Calculated properties

compound	space group	system	experiment	functional	remark	result
ordered In₀.₄Ga₀.₆P(100) surface	I4̄m2	5.9 Å slab	In0.4Ga0.6P (alloy, F-43m): optical gap 1.85 eV (continuous film 3-3.5 nm thick on GaP(111), made by In ion implantation and annealing, optical absorption edge extrapolation)	HSEsol+SOC	-	theoretical band-gap energy 0.92 eV
Hf₄NbN₅(001) surface	I4/m	9.0 Å slab	-	DFT (PBEsol)	-	electronic DOS in a window of about ±0.2 eV centered on the Fermi energy 0.394 states/eV per atom
Ti₅AlSb₂(101) surface	I4/mcm	9.2 Å slab	-	DFT (PBEsol)	-	surface energy γ 1.76 J m-2
La2AuCu	Pmn21	(100) surface, 9.3 Å film	-	DFT (r2SCAN)	-	mean distance to the closest neighbouring atom 2.898 Å; slab thickness between the outermost nuclei 7.162 Å; shortest interatomic distance 2.734 Å
anti-CdI2-type dititanium oxide	-	-	-	PBEsol+DMFT	-	max. long-lived d moment (PM state) 0.059 μB; largest unscreened (instantaneous) d-shell local moment 1.576 μB
ScAuAl	P6̄2c	point defect Ag_Au (next to 6 Al and 3 Sc), 1 out of 12	-	DFT (PBEsol)	doubtful: the k-mesh, or the interpolation on it, may be too coarse	lattice parameter a 7.274 Å; unit-cell parameter c 7.077 Å; ⟨dNN⟩ (dopant site, 9-fold coordination) 2.733 Å; relative change in volume per atom -0.536 %
cesium tetrafluoroarsenate(III) (CsAsF₄)	C2	(100) slab, 19.0 Å slab	-	DFT (r2SCAN)	-	VBM depth below vacuum 7.09 eV
VSnPtS6	Cm	sheet, 2 layers	-	r2SCAN+D3(BJ)	-	largest single-site spin moment (m_max) 1.207 μB